DFT results

At the r2SCAN level, interstitial O in amorphous InGaZnO4 (at a site where it rests at charge 0 as a peroxide ion, with O bonded to Ga at 1.86 Å, and O bonded to Zn at 2.01 Å, In at 2.15 Å) (remark: a learned potential made the glass; not checked against measurements, and a related check on crystals missed; a single hole may be bound too weakly; one site in one model) shows a correlation energy U including structural relaxation of -0.49 eV.
According to PBEsol on HSE06 geometries, Cu on In's site in bixbyite In2O3 (Ia-3) (charge 0, spin 1, on the In site with 6 O at a mean 2.18 Å, about S6 symmetry, nucleus: In with 6 O at 2.18 to 2.19 Å, 5.07 Å from the atom with the most spin, mean of 6 alike) (remark: the isotropic part lacks core polarization) has an isotropic hyperfine coupling constant a_iso for ¹¹⁵In of -2.94 MHz and a ¹¹⁵In dipolar hyperfine coupling T (A∥ = A_iso + 2T) of 0.10 MHz.
According to HSE06-D3(BJ)//r2SCAN+rVV10 with a ωB97M-V cluster correction, the reaction SnCl2(g) → SnCl2* (addition to dangling bonds; the Sn atom bridges the two sites) at the two atoms of one dimer (bare Ge and bare Ge) on otherwise passivated Si(001)-(2×1):H surface (simulation cell of area 2.36 nm²) (remark: not checked against measurements) has an E(product) − E(separated reactants) of -1.16 eV.
According to r2SCAN on r2SCAN+rVV10 geometries, a surface N atom (bonded to 2 H and Si, and to Hf of the adsorbate; donating an H bond to N; 0.1 Å above the adsorbate-free surface's top heavy atom; one of 3 alike) beside the adsorbed product of the step Hf-N-H* + BCl3 → Hf-N-BCl2* + HCl (earlier: HfCl4 binds at N-H and loses Cl as HCl, then NH3 replaces the grafted group's Cl with NH2, releasing HCl (three times)) on β-Si3N4(0001) with 6.0 NH2 and 6.0 NH per nm² (coverage 0.67 per nm²) (remark: the product may have lower forms) has a Q_Bader of N (ground state) of -1.63 e, a net Bader charge of the core-ionized nitrogen atom, core-hole charge included of -1.42 e and an initial-state N 1s CLS range over like atoms (max − min) of 0.31 eV.
According to ωB97M-V//r2SCAN+rVV10, the reaction Hf* + 4 F* + Al(CH3)3(g) → Hf vacancy + HfF3(CH3)(g) + AlF(CH3)2(g) at a top Hf atom (originally bonded to already come out onto the surface, 6.3 Å from its site, and has 6 F) on F-covered monoclinic HfO2(-111), 18.3 F atoms/nm² (with surface reconstruction, 1.31 nm² surface cell) (remark: r2SCAN+rVV10 missed its lab check on which materials etch; the surface has many rebuilt forms, and lower ones may exist; the surface is metastable, as it has a lower form) has a net reaction energy per atom removed of 3.04 eV.
At the TASK level, hydrogen interstitial close to the amorphous SiO2/amorphous InGaZnO4 interface (distance to interface 1 = 0.9 Å, in a-InGaZnO4, CN(O) = 1 at q = +1, CN(Ga) = 2 at q = -1) (remark: one site in one model; shallow levels aren't counted) shows an equilibrium charge state over the entire bandgap of amorphous InGaZnO4 of 1 e.
According to r2SCAN+rVV10, a slab model of the antipolar orthorhombic Pbca ZrO2 (011) surface (free-standing, 8 cation layers) (Miller indices referred to a 10.1 × 5.3 × 5.1 Å cell, 6 H2O adsorbed per 74 Å² surface cell on each side) (remark: this method missed its lab check) has a specific surface energy (mean of both faces, relative to the crystal and free H2O at 0 K) of -0.10 J/m² and a [E(slab + n H2O) − E(bare slab) − n E(H2O)]/n of -1.574 eV.
According to harmonic transition-state theory on RPBE//rev-vdW-DF2, TiBr(ads) + H(ads) → Ti(ads) + HBr(ads) on Al-terminated Al3Ti(110) (remark: the saddle is mainly another motion than the bond's breaking) has a log10(k_rev/s⁻¹) at 300 °C, per site at unit coverages of 12.2.
At the ωB97M-V/SMD//B3LYP-D4 level, the third transition state in the aqueous cleavage of the Si-O bond of Si(OSi(OH)3)(OH)2-OSi(OH)3 (a cluster model of SiO2) by HF (3 further explicit waters, etchant at 1 mol/L, associative path; at this point: Si-O breaks) shows a Si-O Wiberg bond order (bond to the leaving group) of 0.20, an IAO net charge q(Si) of the central atom of 1.97 e and an intrinsic atomic orbital (IAO) charge of the departing oxygen of -0.88 e.
At the rev-vdW-DF2 level, the reaction MoHCp2* → MoCp2* + H* on Mo/Si-terminated tetragonal MoSi2(110) (remark: this method missed its lab check) shows a barrier height from the adsorbed reactant to the transition state of 0.57 eV.
At the HSE06 on r2SCAN geometries level, As on Ga's site at the I1 stacking fault on (0001) in GaN (P6_3mc) (defect charge of 0) (remark: not checked against measurements) shows a segregation energy at the site closest to the fault plane (negative = bound) of -0.090 eV.
According to r2SCAN+rVV10 with HSE06 band edges, Pd on In's site in zinc-blende InP (F-43m) has a ZPL energy for hole capture by the -1 charge state of 0.71 eV, a lattice reorganization energy λ (h⁺ capture, initial q = -1) of 0.08 eV and a 300 K emission peak width (FWHM) for capture of a VBM hole by the -1 charge state of 0.15 eV.
According to r2SCAN on PBEsol geometries, antisite disorder in Al3Lu (Pm-3m) (LRO parameter 0.74, ordered = 1, random = 0) has an approx. Lu share of PDOS(EF) of 68 % and an approx. Al share of PDOS(EF) of 32 %.
According to PBEsol, a Cu_i center in rutile SnO2 (P4_2/mnm) (minimum-energy geometry along the jump path) (remark: not checked against measurements) has a trace of the relaxation volume tensor for q = +2, EF at the VBM of 8.7 Å3 and a relaxation volume ΔV_rel of the +2 charge state, Fermi energy at the conduction band edge of 25.9 Å3.
At the harmonic transition-state theory on r2SCAN+rVV10//rev-vdW-DF2 level, AlHF(ads) → AlH(ads) + F(ads) on the Mo(110) surface (remark: the same calculation in rev-vdW-DF2 missed its lab check on barriers) shows a base-10 logarithm of the forward reaction rate constant in s⁻¹ at 200 °C of 0.7, a base-10 logarithm of the forward reaction rate constant in s⁻¹ at 300 °C of 2.8, a base-10 logarithm of the forward reaction rate constant in s⁻¹ at 400 °C of 4.2 and a log10(k_rev/s⁻¹) at 300 °C, per site at unit coverages of 8.7.
At the HSE06 at r2SCAN's lattice level, an O_i-O_i pair in diamond cubic Si (Cs-symmetric defect, net charge 0) shows a ⟨d(O–Si)⟩ over 2 Si neighbors of one of the two O in the defect (64-site cell, single k-point) of 1.630 Å and an average O–Si bond length (2 bonds) for the second of the defect's two O atoms (64-site supercell, single k-point) of 1.638 Å.